Relaxed structures from a DFT study of interstitial C near the interface of Al2O3 on 4H-SiC(0001)

They can include metastable forms and reference structures, such as a clean host or a free molecule. Learned potentials proposed many of the starting structures, and made any amorphous part.

A periodic cell (Al50C76H4O81Si75, charge -1, net moment 1 μB), relaxed in r2SCAN:
286
Lattice="11.0974 0 0 -0.4268 11.0892 0 0.2194 0.2714 24.2736" pbc="T T T"
C 8.187 0.77 0.123
C 10.336 3.065 0.19
C 7.32 3.725 0.213
C 4.306 4.434 0.175
C 6.496 6.641 0.221
C 0.44 8.193 0.212
C 5.587 9.608 0.196
C 0.061 0.024 0.251
C 5.189 1.492 0.325
C 2.264 2.311 0.305
C 3.435 7.501 0.295
C 8.662 8.883 0.277
C 2.61 10.45 0.332
C 1.309 5.218 0.374
C 9.471 5.96 0.428
Si 6.501 0.239 0.811
Si 0.486 1.803 0.776
Si 8.617 2.498 0.775
Si 5.619 3.257 0.844
Si 4.751 6.177 0.767
Si 6.892 8.379 0.809
Si 7.74 5.429 0.896
Si 1.704 7 0.866
Si 3.932 9.186 0.932
Si 0.885 9.869 0.897
Si 9.007 10.653 0.855
Si 3.5 1.051 0.999
Si 2.656 4.031 0.968
Si 10.719 4.717 1.042
Si 9.92 7.681 0.988
C 6.477 0.274 2.732
C 0.506 1.767 2.716
C 8.609 2.499 2.716
C 4.743 6.205 2.711
C 6.904 8.413 2.729
C 3.486 1.04 2.837
C 5.611 3.248 2.752
C 2.627 3.996 2.826
C 7.739 5.449 2.787
C 1.755 6.944 2.778
C 9.887 7.682 2.847
C 3.9 9.179 2.801
C 0.922 9.899 2.788
C 9.025 10.639 2.757
C 10.725 4.715 2.875
Si 1.761 0.535 3.406
Si 9.882 1.278 3.369
Si 6.902 2.007 3.362
Si 3.92 2.77 3.434
Si 0.918 3.477 3.43
Si 9.003 4.211 3.424
Si 6.025 4.976 3.388
Si 3.05 5.732 3.406
Si 8.165 7.181 3.409
Si 5.19 7.922 3.374
Si 2.192 8.665 3.419
Si 10.305 9.416 3.419
Si 7.321 10.138 3.382
Si 4.352 10.888 3.421
Si 0.066 6.453 3.458
C 1.762 0.536 5.3
C 9.877 1.282 5.281
C 6.887 2.01 5.275
C 3.907 2.759 5.317
C 0.917 3.483 5.317
C 9.01 4.224 5.314
C 6.025 4.976 5.289
C 3.047 5.718 5.305
C 0.061 6.448 5.335
C 8.161 7.187 5.304
C 5.18 7.924 5.282
C 2.192 8.664 5.312
C 10.301 9.416 5.307
C 7.313 10.14 5.284
C 4.331 10.886 5.307
Si 6.464 0.285 5.917
Si 3.472 1.029 5.925
Si 0.483 1.762 5.93
Si 8.586 2.502 5.923
Si 5.617 3.251 5.922
Si 2.623 3.99 5.935
Si 10.725 4.717 5.938
Si 7.732 5.464 5.927
Si 4.753 6.206 5.929
Si 1.768 6.941 5.946
Si 9.87 7.687 5.929
Si 6.882 8.419 5.924
Si 3.903 9.157 5.927
Si 0.912 9.898 5.93
Si 9.017 10.645 5.915
C 6.449 0.283 7.801
C 3.466 1.029 7.807
C 0.483 1.761 7.815
C 8.574 2.504 7.815
C 5.613 3.254 7.81
C 2.618 3.987 7.823
C 10.721 4.718 7.823
C 7.737 5.469 7.811
C 4.751 6.205 7.819
C 1.764 6.932 7.83
C 9.867 7.69 7.806
C 6.875 8.421 7.811
C 3.894 9.159 7.82
C 0.911 9.89 7.813
C 9.01 10.646 7.801
Si 8.144 0.775 8.441
Si 5.178 1.526 8.429
Si 2.193 2.261 8.448
Si 10.285 2.986 8.438
Si 9.442 5.969 8.447
Si 8.581 8.919 8.44
Si 2.613 10.396 8.45
Si 10.725 11.119 8.435
Si 7.31 3.76 8.467
Si 4.329 4.479 8.451
Si 1.331 5.207 8.464
Si 6.461 6.694 8.462
Si 3.469 7.434 8.46
Si 0.477 8.162 8.451
Si 5.6 9.65 8.463
C 8.118 0.77 10.333
C 5.17 1.538 10.298
C 10.268 2.974 10.317
C 4.323 4.473 10.35
C 9.453 5.986 10.318
C 6.463 6.691 10.347
C 0.481 8.149 10.342
C 8.573 8.926 10.315
C 2.608 10.405 10.348
C 10.725 11.105 10.319
C 2.194 2.266 10.356
C 7.309 3.78 10.39
C 1.324 5.19 10.37
C 3.456 7.429 10.356
C 5.586 9.647 10.368
Si 0.471 1.75 10.906
Si 8.551 2.489 10.906
Si 0.906 9.869 10.947
Si 8.994 10.644 10.914
Si 6.403 0.289 10.981
Si 3.482 1.043 10.953
Si 5.603 3.246 10.962
Si 2.618 3.987 10.962
Si 10.683 4.712 10.951
Si 7.781 5.529 11.043
Si 4.761 6.206 10.957
Si 1.75 6.907 10.971
Si 9.855 7.709 10.96
Si 6.873 8.414 11
Si 3.878 9.153 10.962
H 0.492 1.714 12.381
H 4.73 6.18 12.449
O 10.559 4.644 12.533
O 9.062 10.726 12.546
O 6.184 0.37 12.611
O 3.604 1.112 12.622
O 8.432 2.422 12.564
O 5.557 3.146 12.633
O 2.751 3.996 12.641
O 1.828 6.863 12.63
O 9.745 7.886 12.609
O 6.913 8.287 12.597
O 3.765 9.245 12.607
O 0.888 9.677 12.589
O 7.995 5.7 12.672
Al 4.264 10.823 13.501
Al 3.897 2.808 13.628
Al 8.111 7.434 13.566
Al 6.875 2.325 13.743
Al 9.327 4.109 13.676
Al 2.008 8.475 13.676
Al 10.185 9.423 13.69
Al 9.554 1.045 13.759
Al 2.555 5.407 13.946
O 10.303 2.625 14.168
O 10.516 11.134 14.37
O 7.94 1.014 14.598
O 7.696 3.76 14.57
O 8.717 8.903 14.615
O 2.712 10.155 14.566
O 5.036 1.833 14.67
O 2.902 7.075 14.717
O 0.463 8.695 14.742
O 2.061 1.76 14.787
O 3.872 4.325 14.778
Al 1.137 11.114 14.816
O 1.227 4.591 14.94
O 9.717 5.25 15.049
Al 0.698 2.845 15.064
O 5.212 10.311 15.054
O 7.578 6.839 15.227
Al 7.838 5.141 15.711
Al 6.635 11.166 15.762
Al 0.103 5.544 15.948
Al 3.867 9.585 16.023
Al 8.152 8.397 16.225
Al 4.662 1.449 16.361
Al 4.364 4.37 16.48
Al 2.856 7.171 16.48
O 0.612 10.658 16.535
O 0.989 6.902 16.628
Al 0.393 8.638 16.577
O 11.02 2.421 16.658
O 6.173 4.381 16.695
O 4.549 7.999 16.838
O 2.326 8.882 16.789
O 6.353 1.369 16.861
O 7.373 10.026 16.882
O 3.523 11.07 16.958
O 9.722 8.47 17.137
O 4.008 2.798 17.306
O 8.764 5.052 17.293
O 3.22 5.562 17.268
Al 0.288 0.92 17.499
Al 6.84 2.95 17.61
O 0.242 4.778 17.597
Al 9.941 3.605 17.675
O 7.31 7.456 17.717
O 8.507 2.529 17.844
Al 1.977 10.462 17.786
O 1.911 1.091 18.218
Al 5.653 7.808 18.213
Al 1.792 5.257 18.374
Al 8.634 6.451 18.359
O 10.122 0.238 18.514
O 0.6 9.1 18.598
Al 7.166 10.347 18.661
Al 3.202 2.12 18.889
O 5.597 9.5 18.916
Al 9.934 9.002 18.986
O 2.229 3.673 19.172
O 10.326 2.937 19.303
O 6.269 3.491 19.301
O 2.777 9.97 19.253
O 4.809 1.202 19.413
Al 9.167 1.524 19.355
O 9.857 7.195 19.387
O 7.434 0.85 19.53
O 5.388 6.478 19.514
O 8.224 9.317 19.573
O 1.705 6.538 19.662
Al 4.348 10.514 19.66
O 8.162 5.5 19.776
Al 1.824 8.48 19.813
Al 6.503 5.125 19.941
Al 0.772 3.096 20.065
Al 6.112 2.055 20.37
O 2.696 1.335 20.644
O 3.408 8.176 20.643
C 1.288 1.405 20.767
Al 9.473 6.286 20.923
Al 4.447 6.916 21.04
O 10.179 9.566 20.971
O 0.556 4.435 21.141
O 9.594 1.079 21.17
Al 1.508 5.933 21.428
Al 8.477 9.154 21.389
Al 10.69 11.258 21.426
O 1.385 9.142 21.5
O 4.504 10.409 21.458
O 4.772 2.672 21.639
O 3.451 5.507 21.596
O 8.252 7.374 21.639
O 7.341 2.355 21.765
O 6.439 5.15 21.785
O 11.024 6.923 21.77
O 5.731 7.898 21.87
O 7.252 10.352 21.957
O 9.23 4.75 22.063
Al 3.021 9.36 22.063
Al 3.548 1.406 22.166
Al 8.303 0.924 22.369
Al 7.672 3.962 22.516
Al -0.03 8.632 22.516
Al 5.742 9.61 22.499
Al 4.06 4.112 22.58
Al 6.893 6.788 22.559
Al 10.84 4.277 22.727
O 2.805 2.746 23.116
O 3.53 8.072 23.15
O 9.278 9.036 23.137
O 2.833 10.95 23.112
O -0.121 11.08 23.121
O 1.267 5.255 23.218
H 5.458 1.79 23.504
H 9.741 6.308 23.616

A periodic cell (Al50C76H4O81Si75, charge -4), relaxed in r2SCAN:
286
Lattice="11.0974 0 0 -0.4268 11.0892 0 0.2194 0.2714 24.2736" pbc="T T T"
C 0.015 0.06 0.112
C 8.135 0.798 0.136
C 10.298 3.086 0.203
C 7.289 3.755 0.228
C 4.249 4.436 0.18
C 6.458 6.655 0.248
C 0.405 8.197 0.194
C 5.556 9.628 0.193
C 5.151 1.519 0.324
C 3.406 7.51 0.274
C 8.617 8.893 0.302
C 2.561 10.472 0.268
C 2.183 2.333 0.367
C 1.276 5.231 0.395
C 9.429 5.971 0.438
Si 6.458 0.258 0.814
Si 0.42 1.811 0.798
Si 8.582 2.518 0.772
Si 4.717 6.179 0.772
Si 6.852 8.397 0.818
Si 0.83 9.9 0.825
Si 8.973 10.676 0.817
Si 5.582 3.279 0.851
Si 7.694 5.447 0.925
Si 1.675 7.016 0.858
Si 3.895 9.207 0.894
Si 3.461 1.07 0.974
Si 2.613 4.044 1.008
Si 10.682 4.73 1.049
Si 9.881 7.697 0.992
C 6.441 0.291 2.73
C 0.459 1.777 2.728
C 8.575 2.517 2.717
C 4.706 6.217 2.716
C 6.868 8.429 2.737
C 0.881 9.922 2.74
C 9.002 10.66 2.734
C 3.444 1.052 2.82
C 5.579 3.262 2.757
C 7.708 5.467 2.805
C 1.723 6.961 2.768
C 9.859 7.696 2.849
C 3.864 9.197 2.772
C 2.596 4.013 2.854
C 10.693 4.728 2.881
Si 1.724 0.546 3.393
Si 9.842 1.29 3.372
Si 6.866 2.024 3.368
Si 3.892 2.775 3.432
Si 0.881 3.489 3.436
Si 8.968 4.226 3.434
Si 5.992 4.988 3.384
Si 3.018 5.753 3.416
Si 8.135 7.199 3.413
Si 5.149 7.94 3.367
Si 2.157 8.69 3.394
Si 10.273 9.438 3.4
Si 7.292 10.158 3.367
Si 4.315 10.907 3.41
Si 0.033 6.468 3.458
C 1.728 0.548 5.292
C 9.84 1.297 5.284
C 6.855 2.026 5.276
C 3.869 2.77 5.317
C 0.879 3.495 5.324
C 8.98 4.239 5.32
C 5.989 4.992 5.291
C 3.011 5.734 5.312
C 0.034 6.463 5.335
C 8.128 7.208 5.305
C 5.144 7.944 5.28
C 2.156 8.68 5.294
C 10.268 9.434 5.297
C 7.281 10.16 5.278
C 4.295 10.897 5.299
Si 6.431 0.304 5.914
Si 3.445 1.036 5.924
Si 0.45 1.771 5.927
Si 8.553 2.515 5.924
Si 5.588 3.258 5.921
Si 2.591 4.002 5.931
Si 10.692 4.736 5.941
Si 7.708 5.479 5.927
Si 4.721 6.225 5.926
Si 1.737 6.961 5.944
Si 9.844 7.7 5.926
Si 6.851 8.439 5.915
Si 3.865 9.174 5.923
Si 0.885 9.91 5.925
Si 8.986 10.663 5.913
C 6.44 0.29 7.806
C 3.455 1.041 7.811
C 0.474 1.767 7.816
C 8.565 2.514 7.822
C 5.604 3.264 7.81
C 2.61 3.996 7.824
C 10.714 4.727 7.828
C 7.724 5.481 7.81
C 4.738 6.219 7.818
C 1.752 6.945 7.834
C 9.857 7.703 7.807
C 6.866 8.431 7.81
C 3.883 9.17 7.826
C 0.903 9.899 7.813
C 9.002 10.656 7.803
Si 8.139 0.782 8.436
Si 5.168 1.537 8.413
Si 2.187 2.268 8.447
Si 10.282 2.993 8.432
Si 4.327 4.488 8.443
Si 9.433 5.981 8.428
Si 0.467 8.175 8.443
Si 8.576 8.928 8.439
Si 2.602 10.411 8.444
Si 10.722 11.123 8.434
Si 7.302 3.775 8.452
Si 1.327 5.215 8.458
Si 6.453 6.701 8.455
Si 3.461 7.444 8.454
Si 5.595 9.658 8.459
C 8.132 0.777 10.34
C 5.184 1.545 10.296
C 10.281 2.976 10.313
C 4.335 4.48 10.346
C 9.466 5.991 10.309
C 6.472 6.7 10.345
C 0.493 8.153 10.345
C 8.583 8.932 10.322
C 10.739 11.107 10.326
C 2.205 2.271 10.365
C 7.329 3.788 10.376
C 1.338 5.197 10.37
C 3.462 7.434 10.359
C 5.597 9.651 10.368
C 2.619 10.414 10.361
Si 0.481 1.754 10.907
Si 8.566 2.499 10.901
Si 5.629 3.258 10.932
Si 10.698 4.713 10.935
Si 9.009 10.649 10.919
Si 6.418 0.293 10.973
Si 3.498 1.056 10.959
Si 2.633 3.993 10.958
Si 7.793 5.535 11.028
Si 4.771 6.212 10.952
Si 1.759 6.91 10.975
Si 9.868 7.712 10.954
Si 6.885 8.418 11.001
Si 3.891 9.156 10.956
Si 0.917 9.868 10.958
H 0.496 1.719 12.384
H 4.735 6.187 12.445
O 10.591 4.628 12.517
O 6.205 0.359 12.606
O 3.646 1.141 12.64
O 8.459 2.453 12.568
O 5.616 3.177 12.608
O 2.783 4.003 12.643
O 1.839 6.857 12.643
O 9.77 7.876 12.609
O 6.931 8.289 12.601
O 3.793 9.239 12.608
O 0.907 9.653 12.605
O 9.091 10.732 12.553
O 8.005 5.701 12.654
Al 4.29 10.809 13.481
Al 4.012 2.873 13.581
Al 8.136 7.42 13.556
Al 9.372 4.083 13.661
Al 2.033 8.462 13.7
Al 10.231 9.387 13.717
Al 9.612 1.017 13.774
Al 6.932 2.343 13.761
Al 2.56 5.404 13.95
O 10.345 2.602 14.175
O 10.553 11.096 14.394
O 7.997 1.008 14.603
O 5.156 1.919 14.645
O 7.758 3.762 14.595
O 8.746 8.889 14.614
O 2.763 10.151 14.573
O 3.948 4.374 14.739
O 2.95 7.065 14.716
O 0.506 8.67 14.787
O 2.062 1.726 14.876
Al 1.17 11.086 14.87
O 1.263 4.556 14.975
O 9.781 5.259 14.979
Al 0.706 2.813 15.129
O 5.242 10.402 15.072
O 7.604 6.814 15.2
Al 7.962 5.152 15.729
Al 6.742 11.142 15.791
Al 0.112 5.515 15.992
Al 3.936 9.587 16.042
Al 8.166 8.354 16.222
Al 4.804 1.402 16.285
Al 4.491 4.438 16.416
Al 2.933 7.165 16.483
O 1.087 6.84 16.635
O 0.699 10.638 16.565
O 10.956 2.37 16.705
O 6.273 4.433 16.731
Al 0.426 8.552 16.661
O 4.632 8.004 16.825
O 2.417 8.873 16.792
O 6.471 1.393 16.889
O 7.396 9.945 16.867
O 3.607 11.085 16.976
O 9.739 8.18 17.11
O 4.173 2.822 17.171
O 9.006 5.162 17.247
O 3.317 5.544 17.271
Al 0.375 0.903 17.594
O 0.371 4.702 17.617
Al 6.757 2.997 17.737
O 7.33 7.426 17.689
Al 10.017 3.623 17.8
Al 2.044 10.454 17.799
O 2.046 1.153 18.193
O 8.411 2.886 18.203
Al 5.731 7.882 18.238
Al 8.79 6.596 18.294
Al 1.883 5.223 18.386
O 9.205 0.412 18.541
O 0.717 8.868 18.55
Al 3.321 2.224 18.621
Al 7.313 10.45 18.744
O 5.648 9.596 18.872
C 10.216 11.029 18.994
O 2.345 3.615 19.183
Al 10.051 9.059 19.167
O 2.77 10.016 19.317
O 10.505 2.825 19.35
O 6.064 3.553 19.38
O 4.548 1.254 19.501
O 5.427 6.531 19.523
O 9.933 7.218 19.472
Al 8.935 1.776 19.577
O 7.135 0.979 19.724
O 8.198 5.543 19.685
O 1.754 6.438 19.696
O 8.183 9.221 19.674
Al 4.385 10.546 19.664
Al 1.893 8.387 19.797
Al 6.54 5.186 19.927
Al 0.968 2.895 20.116
Al 5.874 2.108 20.494
O 3.484 8.156 20.568
Al 9.456 6.257 20.919
O 1.549 1.447 20.979
Al 4.481 6.902 21.066
O 10.193 9.444 21.113
Al 10.597 11.309 21.103
O 0.711 4.226 21.212
O 9.505 1.279 21.266
Al 1.521 5.848 21.45
O 4.531 10.353 21.439
O 1.418 9.001 21.47
Al 8.467 9.102 21.46
O 4.406 2.601 21.617
O 3.446 5.505 21.613
O 8.274 7.312 21.715
O 6.469 5.181 21.771
O 11.03 6.798 21.79
O 7.148 2.409 21.862
O 5.755 7.906 21.889
O 9.248 4.674 22
Al 3.045 9.347 22.012
O 7.278 10.362 21.997
Al 2.955 1.458 22.081
Al 8.199 0.972 22.417
Al 7.656 3.985 22.546
Al -0.029 8.565 22.5
Al 5.756 9.624 22.504
Al 3.912 4.082 22.626
Al 6.883 6.785 22.605
Al 10.847 4.237 22.729
O -0.142 11.243 22.937
O 2.733 10.975 23.001
O 3.517 8.051 23.114
O 2.6 2.813 23.174
O 1.272 5.237 23.242
O 9.262 9.021 23.188
H 5.35 1.784 23.504
H 9.695 6.298 23.624

A periodic cell (Al50C76H4O81Si75, charge -3, net moment 1 μB), relaxed in r2SCAN:
286
Lattice="11.0974 0 0 -0.4268 11.0892 0 0.2194 0.2714 24.2736" pbc="T T T"
C 8.193 0.768 0.135
C 10.324 3.053 0.185
C 7.313 3.716 0.214
C 4.29 4.42 0.161
C 6.478 6.639 0.232
C 3.42 7.495 0.243
C 0.428 8.205 0.174
C 5.584 9.626 0.219
C 0.05 0.036 0.297
C 5.189 1.489 0.345
C 2.273 2.272 0.3
C 1.285 5.18 0.272
C 8.64 8.877 0.295
C 9.444 5.953 0.423
C 2.652 10.413 0.445
Si 4.732 6.164 0.733
Si 6.504 0.247 0.817
Si 0.478 1.811 0.781
Si 8.622 2.496 0.764
Si 5.608 3.252 0.828
Si 1.688 6.975 0.793
Si 6.871 8.381 0.811
Si 2.64 4.009 0.928
Si 7.725 5.422 0.881
Si 0.884 9.867 0.901
Si 8.998 10.651 0.868
Si 3.506 1.043 1.026
Si 10.694 4.696 0.966
Si 9.903 7.672 0.967
Si 3.947 9.155 0.961
C 6.47 0.271 2.749
C 0.501 1.76 2.73
C 8.601 2.492 2.722
C 4.729 6.197 2.702
C 1.743 6.928 2.739
C 6.891 8.405 2.742
C 5.601 3.243 2.753
C 2.613 3.987 2.805
C 10.724 4.708 2.836
C 7.728 5.442 2.785
C 9.883 7.673 2.839
C 3.904 9.149 2.829
C 0.91 9.889 2.797
C 9.01 10.626 2.776
C 3.482 1.033 2.866
Si 1.755 0.528 3.408
Si 9.874 1.271 3.365
Si 6.894 2.004 3.359
Si 3.91 2.767 3.426
Si 0.907 3.474 3.412
Si 9.003 4.206 3.401
Si 6.014 4.968 3.373
Si 3.038 5.721 3.379
Si 0.058 6.436 3.427
Si 8.159 7.172 3.395
Si 5.186 7.902 3.382
Si 2.184 8.647 3.402
Si 10.294 9.405 3.416
Si 7.309 10.129 3.387
Si 4.347 10.875 3.424
C 1.754 0.527 5.306
C 9.87 1.273 5.285
C 6.879 2.005 5.279
C 3.898 2.756 5.318
C 0.908 3.478 5.31
C 9.007 4.219 5.304
C 6.017 4.969 5.285
C 3.039 5.711 5.292
C 0.056 6.439 5.32
C 8.157 7.181 5.299
C 5.176 7.911 5.293
C 2.183 8.652 5.305
C 10.293 9.407 5.309
C 7.304 10.132 5.293
C 4.324 10.876 5.315
Si 6.457 0.279 5.915
Si 3.465 1.023 5.92
Si 0.476 1.757 5.924
Si 8.58 2.497 5.913
Si 5.609 3.246 5.915
Si 2.613 3.985 5.923
Si 10.719 4.711 5.926
Si 7.727 5.457 5.913
Si 4.745 6.196 5.921
Si 1.76 6.931 5.932
Si 9.865 7.678 5.917
Si 6.878 8.409 5.921
Si 3.895 9.146 5.921
Si 0.905 9.888 5.924
Si 9.01 10.637 5.912
C 6.443 0.277 7.801
C 3.46 1.025 7.807
C 0.476 1.757 7.815
C 8.569 2.499 7.811
C 5.606 3.249 7.807
C 2.61 3.982 7.817
C 10.715 4.713 7.817
C 7.731 5.463 7.803
C 4.743 6.198 7.817
C 1.757 6.926 7.821
C 9.862 7.684 7.799
C 6.871 8.412 7.811
C 3.886 9.151 7.819
C 0.905 9.883 7.813
C 9.005 10.64 7.801
Si 8.138 0.771 8.436
Si 5.173 1.521 8.425
Si 2.187 2.257 8.444
Si 10.278 2.982 8.434
Si 4.321 4.473 8.445
Si 9.435 5.966 8.438
Si 0.47 8.153 8.445
Si 8.576 8.912 8.437
Si 2.607 10.392 8.449
Si 10.719 11.113 8.433
Si 7.305 3.756 8.458
Si 1.326 5.204 8.456
Si 6.455 6.686 8.456
Si 3.46 7.427 8.455
Si 5.595 9.642 8.456
C 8.111 0.766 10.328
C 5.168 1.535 10.294
C 10.26 2.971 10.318
C 4.316 4.47 10.342
C 9.447 5.986 10.309
C 6.458 6.684 10.344
C 0.473 8.141 10.335
C 8.567 8.923 10.314
C 2.603 10.403 10.35
C 10.719 11.1 10.319
C 2.191 2.265 10.354
C 7.306 3.779 10.378
C 1.321 5.191 10.361
C 3.448 7.424 10.352
C 5.583 9.637 10.356
Si 0.467 1.747 10.903
Si 8.539 2.485 10.905
Si 10.682 4.715 10.938
Si 0.898 9.859 10.945
Si 8.985 10.643 10.915
Si 6.395 0.278 10.978
Si 3.481 1.045 10.955
Si 5.601 3.246 10.952
Si 2.612 3.989 10.961
Si 7.78 5.522 11.038
Si 4.754 6.201 10.951
Si 1.743 6.906 10.975
Si 9.847 7.708 10.966
Si 6.868 8.406 10.997
Si 3.876 9.148 10.957
H 0.494 1.713 12.374
H 4.724 6.178 12.441
O 10.572 4.673 12.518
O 9.034 10.733 12.546
O 6.166 0.329 12.599
O 3.618 1.128 12.621
O 8.402 2.417 12.558
O 5.56 3.172 12.614
O 2.739 4.015 12.637
O 1.816 6.868 12.634
O 9.728 7.894 12.614
O 6.907 8.27 12.594
O 3.783 9.236 12.596
O 0.865 9.649 12.575
O 8.009 5.687 12.666
Al 4.245 10.8 13.479
Al 3.881 2.841 13.634
Al 8.111 7.445 13.586
Al 9.54 1.077 13.747
Al 9.33 4.169 13.667
Al 1.949 8.499 13.715
Al 10.162 9.451 13.708
Al 6.864 2.38 13.778
Al 2.546 5.454 13.952
O 10.298 2.662 14.114
O 10.53 11.178 14.321
O 2.672 10.196 14.507
O 7.935 1.036 14.608
O 7.716 3.796 14.576
O 8.688 8.923 14.631
O 2.08 1.853 14.722
O 5.107 1.944 14.655
O 3.903 4.401 14.745
O 2.879 7.117 14.724
O 0.402 8.721 14.762
Al 1.133 11.208 14.847
O 1.23 4.635 14.946
Al 0.686 2.901 15.021
O 9.749 5.28 15.035
O 5.172 10.389 15.077
O 7.585 6.832 15.233
Al 7.887 5.148 15.75
Al 6.645 11.184 15.788
Al 0.107 5.554 16.011
Al 3.813 9.658 16.043
Al 4.731 1.506 16.317
Al 8.13 8.398 16.263
Al 4.423 4.449 16.442
Al 2.828 7.231 16.498
O 0.571 10.832 16.55
O 11.001 2.479 16.592
O 0.978 6.931 16.637
Al 0.343 8.645 16.612
O 2.244 8.956 16.669
O 6.229 4.4 16.75
O 3.396 11.221 16.82
O 6.398 1.426 16.886
O 4.487 8.084 16.894
O 7.329 10.011 16.892
O 4 2.863 17.189
O 3.255 5.593 17.25
O 9.693 8.427 17.164
O 8.893 5.099 17.283
Al 0.222 1.061 17.622
Al 10.041 3.626 17.735
O 0.363 4.772 17.661
O 7.24 7.441 17.723
Al 1.919 10.561 17.724
Al 6.845 2.977 17.771
O 8.541 2.694 18.08
Al 5.604 7.871 18.299
O 9.995 0.232 18.41
O 1.864 1.134 18.394
Al 8.557 6.434 18.392
Al 1.9 5.291 18.458
O 0.572 9.115 18.575
Al 3.259 2.185 18.697
Al 7.169 10.348 18.701
O 2.871 9.84 18.939
O 5.588 9.554 18.989
Al 9.954 8.894 19.113
O 10.679 2.64 19.152
O 2.363 3.655 19.269
O 4.592 1.184 19.371
Al 9.178 1.478 19.393
O 6.132 3.45 19.385
O 9.842 7.067 19.401
O 7.411 0.862 19.512
O 5.298 6.61 19.642
O 1.953 6.706 19.562
O 8.225 9.28 19.577
O 8.012 5.442 19.74
Al 1.902 8.539 19.714
Al 4.229 10.422 19.852
Al 6.333 5.137 20.019
Al 0.854 3.269 20.155
Al 5.975 1.883 20.467
O 0.454 4.835 20.766
O 3.634 8.75 20.755
Al 9.389 6.128 20.935
O 10.217 9.339 20.969
O 9.679 1.02 21.114
Al 4.331 7.207 21.249
C 1.769 11.163 21.186
Al 1.307 6.268 21.443
Al 8.489 9.101 21.392
O 4.613 2.686 21.536
O 1.415 8.225 21.507
O 4.868 11.081 21.456
Al 0.365 0.723 21.598
O 3.496 5.662 21.649
O 8.173 7.305 21.579
O 0.589 2.533 21.718
O 7.302 2.28 21.797
O 6.424 5.138 21.848
Al 3.545 1.223 22.05
O 9.245 4.522 21.971
O 10.703 6.791 21.962
O 5.749 8.059 21.971
O 7.347 10.344 21.992
Al 2.586 9.464 22.131
Al 8.387 0.9 22.348
Al 7.652 3.904 22.502
Al 10.947 3.996 22.526
Al 3.981 4.128 22.525
Al 10.899 8.505 22.454
Al 5.731 9.82 22.493
Al 6.843 6.819 22.562
O 2.898 2.637 23.149
O 1.28 5.169 23.091
O 3.48 8.114 23.098
O 9.211 8.942 23.167
O 10.763 11.14 23.17
O 3.047 10.834 23.272
H 5.41 1.774 23.524
H 9.737 6.255 23.608
